DFT-HSE06 predicts that CrHgO₄ (Pnma, no. 62) has a calculated Eg^dir of 3.29 eV.
DFT-HSE06 predicts that HMgMoNaO₅ (Pnma, no. 62) has a magnetization M of 0.00 μB per atom.
HSE06+D3 gives N₇₁SbW₄ (P1, no. 1) a calculated electronic band gap of 1.30 eV.
HSE06 with spin-orbit coupling where it matters, at 300 K predicts that Ag₂Al₆AsP₃S₄ (Pm, no. 6) (carriers: holes) has a HSE06 hole DOS mass of 0.96 m_0.
DFT-r2SCAN gives N₁₂O₄PTi₁₂ (I4̄3m, no. 217) (face: (1 0 0)) an average surface energy of the equilibrium crystal shape of 1.05 J m⁻², a Wulff shape flatness of 1, an equilibrium crystal shape (ECS) elongation of 1 and a formation energy ΔEf for a 5 nm crystallite of -1.896 eV atom⁻¹.
r2SCAN+rVV10 predicts that Li₂MgSeSiTe₃ (Cm, no. 8) has a G of 13 GPa and an E-modulus of 35 GPa.
DFT-HSE06 gives RbLiO (P4/nmm) a calculated electronic band gap of 1.75 eV.
r2SCAN+rVV10 gives the (110) surface of Ta2Co2GaSb (I-42d) (no spin) an ionization potential (IP) of 4.48 eV.
DFT-r2SCAN gives AsBa₃CdKS₃ (R3m, no. 160) a magnetization M of 0.00 μB per atom.
DFT-HSE06 gives Ba₂F₄TeZn (Amm2, no. 38) a calculated Eg^dir of 3.44 eV and a calculated band gap with SOC of 3.30 eV.
DFT-HSE06 gives C₂Ca-III (C2/m, no. 12) a calculated Eg^dir of 4.14 eV.
DFT-r2SCAN predicts that Co₄GeP₃ (P2₁/m, no. 11) (remark: the magnetic order is undecided) has a magnetization M of 0.06 μB per atom.
DFT-r2SCAN predicts that the (11-21) surface of Fe2B (P-62m) (slab: large) has an energy of oxygen adsorption with the regularized-restored SCAN (r²SCAN) functional of -1.41 eV.
DFT-HSE06 gives Na₆S₈SiW (I4̄, no. 82) a calculated electronic band gap of 1.89 eV.
DFT-r2SCAN gives CTe₆Zr₈ (C2/m, no. 12) (spin polarisation off) an E_f of -0.93 eV atom⁻¹.
DFT-r2SCAN gives a C₃HfTi₂(101̄2) slab (P3̄m1, no. 164) (remark: on (10−12), N next to Hf, H to C and Hf) an activation barrier Ea for NH₃(ads) dissociation calculated with the r2SCAN functional of 0.91 eV and a transition-state (TS) energy for NH₃ splitting at the r2SCAN level of -0.04 eV.